C15H30InN3O3S3 [P-1], at 1.5 GPa; rVV10; volume: 8.9 Å³ per atom
Sn3SeTe2 [P-3m1]; WC; volume: 29.3 Å³ per atom